Computed values

- reaction SiH3N(CH3)2* → SiH2N(CH3)2* + H* on Si-terminated IrSi(011) (axes b < a < c) precovered with 3.8 N(CH3)2 per nm², 1.57 nm² of surface per periodic cell: harmonic transition-state theory on r2SCAN+rVV10//rev-vdW-DF2 (remark: the same calculation in rev-vdW-DF2 missed its lab check on clean surfaces' barriers; the layer rearranges into a higher form than its reference, and a lower one may exist; it may split as it lands; may be too fast, as any rise to the separated fragments isn't counted) decadic logarithm of the forward rate coefficient in s⁻¹ at 200 °C 9.3, decadic logarithm of the forward rate coefficient in s⁻¹ at 300 °C 9.9, decadic logarithm of the forward rate coefficient in s⁻¹ at 400 °C 10.3
- surface reaction CH3CH(CH3)OH(ads) → CH3C(CH3)OH(ads) + H(ads) on Ir(111) precovered with 1.9 ethylcyclopentadienyl groups per nm², 1.61 nm² of surface per periodic cell: harmonic transition-state theory on optB88-vdW//rev-vdW-DF2 (remark: the same calculation in rev-vdW-DF2 missed its lab check on clean surfaces' barriers; may be too fast, as any rise to the separated fragments isn't counted) decadic logarithm of the forward rate coefficient in s⁻¹ at 200 °C 5.0, decadic logarithm of the forward rate coefficient in s⁻¹ at 300 °C 6.3, decadic logarithm of the forward rate coefficient in s⁻¹ at 400 °C 7.3
- the reaction HCOOH* → HCOO* + H* on Ru(0001) precovered with 5.9 CH3 per nm², 1.02 nm² cell: harmonic transition-state theory on rev-vdW-DF2 (remark: this method missed its lab check on clean surfaces' barriers) decadic logarithm of the forward rate coefficient in s⁻¹ at 200 °C 13.0, decadic logarithm of the forward rate coefficient in s⁻¹ at 300 °C 13.0, decadic logarithm of the forward rate coefficient in s⁻¹ at 400 °C 13.1, lg(k_rev/s⁻¹) at 300 °C, site-normalised, unit coverages 1.5
- RuO(ads) → Ru(ads) + O(ads) on mixed Al/Ru-terminated RuAl(110): harmonic transition-state theory on r2SCAN+rVV10//rev-vdW-DF2 (remark: the same calculation in rev-vdW-DF2 missed its lab check on barriers; the slab's lower magnetic state isn't used) decadic logarithm of the forward rate coefficient in s⁻¹ at 200 °C 10.1, decadic logarithm of the forward rate coefficient in s⁻¹ at 300 °C 10.4, decadic logarithm of the forward rate coefficient in s⁻¹ at 400 °C 10.7, lg(k_rev/s⁻¹) at 300 °C, site-normalised, unit coverages 5.1
- the reaction Ni(CH2CHCH2)2* → Ni(CH2CHCH2)(CH2CHCH)* + H* on Si-terminated NiSi2(111) precovered with 7.8 Cl per nm², 1.15 nm² cell: harmonic transition-state theory on r2SCAN+rVV10//rev-vdW-DF2 (remark: the same calculation in rev-vdW-DF2 missed its lab check on clean surfaces' barriers; it may split as it lands; the surface itself rearranges; the layer rearranges into a higher form than its reference, and a lower one may exist; may be too fast, as any rise to the separated fragments isn't counted) decadic logarithm of the forward rate coefficient in s⁻¹ at 200 °C -10.2, decadic logarithm of the forward rate coefficient in s⁻¹ at 300 °C -6.3, decadic logarithm of the forward rate coefficient in s⁻¹ at 400 °C -3.6
- the reaction Mo(PhEt)2* → Mo(PhEt)* + PhEt* on Mo(110) precovered with 4.6 O per nm², 1.75 nm² cell, PhEt: ethylbenzene: harmonic transition-state theory on rev-vdW-DF2 (remark: this method missed its lab check on clean surfaces' barriers; the path may rise further; only an estimate, as no saddle converged; may be too fast, as any rise to the separated fragments isn't counted) decadic logarithm of the forward rate coefficient in s⁻¹ at 200 °C 2.8, decadic logarithm of the forward rate coefficient in s⁻¹ at 300 °C 4.4, decadic logarithm of the forward rate coefficient in s⁻¹ at 400 °C 5.5
- splitting of surface-bound Al(CH3)2Cl into surface-bound Al(CH3)2 and Cl on the Al/Ir-terminated (110) face of IrAl already carrying 2.9 CH2CHCH2 adsorbates per square nanometer, 1.02 nm² of surface per periodic cell: harmonic transition-state theory on optB88-vdW//rev-vdW-DF2 (remark: the same calculation in rev-vdW-DF2 missed its lab check on clean surfaces' barriers; the layer rearranges into a higher form than its reference, and a lower one may exist; may be too fast, as any rise to the separated fragments isn't counted) decadic logarithm of the forward rate coefficient in s⁻¹ at 200 °C -0.6, decadic logarithm of the forward rate coefficient in s⁻¹ at 300 °C 1.7, decadic logarithm of the forward rate coefficient in s⁻¹ at 400 °C 3.3, log10(s_r) at 300 °C, with s_r the reactive sticking coefficient without blocking by the layer -2.7
- the reaction Al(N(CH3)2)I2* → AlI2* + N(CH3)2* on Al/Cu-terminated θ-CuAl2(101): harmonic transition-state theory on r2SCAN+rVV10//rev-vdW-DF2 (remark: the same calculation in rev-vdW-DF2 missed its lab check on barriers) decadic logarithm of the forward rate coefficient in s⁻¹ at 200 °C 6.8, decadic logarithm of the forward rate coefficient in s⁻¹ at 300 °C 8.0, decadic logarithm of the forward rate coefficient in s⁻¹ at 400 °C 8.8, lg(k_rev/s⁻¹) at 300 °C, site-normalised, unit coverages 10.7, log10 of the reactive sticking coefficient at 300 °C 0.0
- decomposition of adsorbed Rh(CH3)(CO)2 to adsorbed Rh(CO)2 and adsorbed CH3 on the Rh(100) surface: harmonic transition-state theory on optB88-vdW//rev-vdW-DF2 (remark: the same calculation in rev-vdW-DF2 missed its lab check on barriers) decadic logarithm of the forward rate coefficient in s⁻¹ at 200 °C 12.5, decadic logarithm of the forward rate coefficient in s⁻¹ at 300 °C 12.5, decadic logarithm of the forward rate coefficient in s⁻¹ at 400 °C 12.5, lg(k_rev/s⁻¹) at 300 °C, site-normalised, unit coverages 10.6
- CH2CHCCH(ads) → CHCHCCH(ads) + H(ads) on tetragonal MoSi2(110) (Mo/Si termination): harmonic transition-state theory on RPBE//rev-vdW-DF2 decadic logarithm of the forward rate coefficient in s⁻¹ at 200 °C 7.9, decadic logarithm of the forward rate coefficient in s⁻¹ at 300 °C 8.9, decadic logarithm of the forward rate coefficient in s⁻¹ at 400 °C 9.6, lg(k_rev/s⁻¹) at 300 °C, site-normalised, unit coverages 9.3, log10 of the reactive sticking coefficient at 300 °C 0.0
- SiH2F* → SiHF* + H* on Si-terminated HfSi(210) (b < c < a): harmonic transition-state theory on optB88-vdW//rev-vdW-DF2 (remark: the same calculation in rev-vdW-DF2 missed its lab check on barriers) decadic logarithm of the forward rate coefficient in s⁻¹ at 200 °C 10.8, decadic logarithm of the forward rate coefficient in s⁻¹ at 300 °C 11.3, decadic logarithm of the forward rate coefficient in s⁻¹ at 400 °C 11.6, lg(k_rev/s⁻¹) at 300 °C, site-normalised, unit coverages 11.4
- the reaction Co(tmeda)Cl2* + Si* → Co(tmeda)Cl* + SiCl* on Co/Si-terminated CoSi2(110), tmeda: tetramethylethylenediamine: harmonic transition-state theory on RPBE//rev-vdW-DF2 log10 of the forward rate constant in site⁻¹ s⁻¹ at 200 °C and unit coverages 9.6, log10 of the forward rate constant in site⁻¹ s⁻¹ at 300 °C and unit coverages 10.2, log10 of the forward rate constant in site⁻¹ s⁻¹ at 400 °C and unit coverages 10.6, lg(k_rev/s⁻¹) at 300 °C, site-normalised, unit coverages -2.7
- the reaction Al(CH3)2Cl* → Al(CH3)Cl* + CH3* on Al-terminated D023-ZrAl3(110): harmonic transition-state theory on r2SCAN+rVV10//rev-vdW-DF2 (remark: the same calculation in rev-vdW-DF2 missed its lab check on barriers; no saddle, as the path falls straight to the products) decadic logarithm of the forward rate coefficient in s⁻¹ at 200 °C 13.0, decadic logarithm of the forward rate coefficient in s⁻¹ at 300 °C 13.1, decadic logarithm of the forward rate coefficient in s⁻¹ at 400 °C 13.0, lg(k_rev/s⁻¹) at 300 °C, site-normalised, unit coverages 12.3, log10 of the reactive sticking coefficient at 300 °C 0.0
- the reaction Ni(CH2CHCH2)2* + H* → Ni(CH2CHCH2)* + CH3CHCH2* on Ni/Si-terminated NiSi(010) (axes b < a < c): harmonic transition-state theory on r2SCAN+rVV10//rev-vdW-DF2 (remark: the same calculation in rev-vdW-DF2 missed its lab check on barriers; a much lower path may exist; only an estimate, as no saddle converged) log10 of the forward rate constant in site⁻¹ s⁻¹ at 200 °C and unit coverages -9.8, log10 of the forward rate constant in site⁻¹ s⁻¹ at 300 °C and unit coverages -5.6, log10 of the forward rate constant in site⁻¹ s⁻¹ at 400 °C and unit coverages -2.6, lg(k_rev/s⁻¹) at 300 °C, site-normalised, unit coverages -16.5
- the reaction Ni(CH2CHCH2)(Cp)* → Ni(CH2CHCH)(Cp)* + H* on Ni-terminated δ-Ni2Si(100) (axes b < a < c) precovered with 22.9 Ni per nm², 1.05 nm² cell: harmonic transition-state theory on rev-vdW-DF2 (remark: this method missed its lab check on clean surfaces' barriers; an adsorbate's ring lies on the surface, and has nearly left its metal; an adsorbed state may be short-lived; the barrier may be too high, as the path starts above the reactants' lowest state; the program warned about an electronic state; may be too fast, as any rise to the separated fragments isn't counted) decadic logarithm of the forward rate coefficient in s⁻¹ at 200 °C 9.8, decadic logarithm of the forward rate coefficient in s⁻¹ at 300 °C 10.2, decadic logarithm of the forward rate coefficient in s⁻¹ at 400 °C 10.6
- the reaction Al(CH3CH(CH2)CH3)3* → Al(CH3CH(CH2)CH3)2* + CH3CH(CH2)CH3* on Al/Ni-terminated NiAl(110) precovered with 1.8 CH2CHCH2 per nm², 1.64 nm² cell: harmonic transition-state theory on rev-vdW-DF2 (remark: this method missed its lab check on clean surfaces' barriers; the barrier may be too high, as the path starts above the reactants' lowest state; the saddle has no imaginary mode on a rigid slab; the layer rearranges into a higher form than its reference, and a lower one may exist; may be too fast, as any rise to the separated fragments isn't counted) decadic logarithm of the forward rate coefficient in s⁻¹ at 200 °C 6.3, decadic logarithm of the forward rate coefficient in s⁻¹ at 300 °C 7.3, decadic logarithm of the forward rate coefficient in s⁻¹ at 400 °C 7.9
- the reaction SiH3I* → SiH3* + I* on Si/Ti-terminated C54-TiSi2(131) (axes a < b < c): harmonic transition-state theory on RPBE//rev-vdW-DF2 (remark: it probably has a faster way to split; no saddle, as the path falls straight to the products) decadic logarithm of the forward rate coefficient in s⁻¹ at 200 °C 12.1, decadic logarithm of the forward rate coefficient in s⁻¹ at 300 °C 12.2, decadic logarithm of the forward rate coefficient in s⁻¹ at 400 °C 12.3, lg(k_rev/s⁻¹) at 300 °C, site-normalised, unit coverages 2.2, log10 of the reactive sticking coefficient at 300 °C 0.0
- the reaction RhCl(CO)2* → RhCl(CO)* + CO* on Si-terminated MnP-type RhSi(011) (axes b < a < c) precovered with 7.6 I per nm², 1.58 nm² cell: harmonic transition-state theory on RPBE//rev-vdW-DF2 (remark: the layer rearranges into a higher form than its reference, and a lower one may exist; may be too fast, as any rise to the separated fragments isn't counted) decadic logarithm of the forward rate coefficient in s⁻¹ at 200 °C -15.1, decadic logarithm of the forward rate coefficient in s⁻¹ at 300 °C -10.6, decadic logarithm of the forward rate coefficient in s⁻¹ at 400 °C -7.4, log10(s_r) at 300 °C, with s_r the reactive sticking coefficient without blocking by the layer -25.7
- the reaction Cu(CH3CH(CH2)CH3)* → Cu(CH3C(CH2)CH3)* + H* on Al/Cu-terminated η2-CuAl(001) (axes b < c < a): harmonic transition-state theory on optB88-vdW//rev-vdW-DF2 (remark: the same calculation in rev-vdW-DF2 missed its lab check on barriers; the barrier may be too low, as DFT didn't follow the whole path) decadic logarithm of the forward rate coefficient in s⁻¹ at 200 °C 5.1, decadic logarithm of the forward rate coefficient in s⁻¹ at 300 °C 6.5, decadic logarithm of the forward rate coefficient in s⁻¹ at 400 °C 7.5, lg(k_rev/s⁻¹) at 300 °C, site-normalised, unit coverages 7.8
- MoI4* + Si* → MoI3* + SiI* on Si-terminated Mo3Si(110) with a Si precoverage of 8.9 per nm², 1.35 nm² of surface per periodic cell: harmonic transition-state theory on rev-vdW-DF2 (remark: this method missed its lab check on clean surfaces' barriers; may be too fast, as any rise to the separated fragments isn't counted) log10 of the forward rate constant in site⁻¹ s⁻¹ at 200 °C and unit coverages 7.3, log10 of the forward rate constant in site⁻¹ s⁻¹ at 300 °C and unit coverages 8.2, log10 of the forward rate constant in site⁻¹ s⁻¹ at 400 °C and unit coverages 8.9
- reaction Hf(N(CH3)2)3Cp(NH)* → Hf(N(CH3)2)2Cp(NH)* + N(CH3)2* on Hf/N-terminated HfN(100): harmonic transition-state theory on optB88-vdW//rev-vdW-DF2 (remark: the same calculation in rev-vdW-DF2 missed its lab check on barriers) decadic logarithm of the forward rate coefficient in s⁻¹ at 200 °C 8.5, decadic logarithm of the forward rate coefficient in s⁻¹ at 300 °C 9.3, decadic logarithm of the forward rate coefficient in s⁻¹ at 400 °C 9.8, lg(k_rev/s⁻¹) at 300 °C, site-normalised, unit coverages 4.2